Calculated properties

## AgSn4 intermetallic in Ccce
r2SCAN results
mean atomic volume: 26 Å³ per atom

## S2 Se1 Sn2 Te1 in P3m1
r2SCAN+rVV10 results
remark: without LO-TO splitting
highest optical phonon frequency at Γ: 320 cm-1

## Hg2 S1 Se4 Zn3 in R3m, +2.4% (11-20) biaxial strain
PET-OMAD-S (machine-learned potential) results
lowest zone-center optical phonon frequency (negative if imaginary): 20.67 cm-1

## Al3 As1 Ga1 Sb3 in R3m
HSE06 results
theoretical minimum direct band gap: 0.861 eV
hole conductivity effective mass (directional harmonic mean): 0.173 m₀

## C4 Si1 Ta1 V2 in P3m1
r2SCAN results
lowest zone-center optical phonon frequency (negative if imaginary): 79.93 cm-1

## Sr2Mn2OTe2F2 in I4/mmm, on the lattice of Sr2Mn2OSe2F2
PBEsol results
electronic DOS in a window of about ±0.2 eV centered on the Fermi energy: 0.203 states/eV per atom
highest spin moment of any atom: 3.532 Bohr magnetons

## ordered MgS0.25Te0.75 in R3m
PBEsol results
electron band mass: 0.22 m₀

## niobium vanadium sulfide (NbVS5) in P21/m
HSE12 results
theoretical E_g: 0.9 eV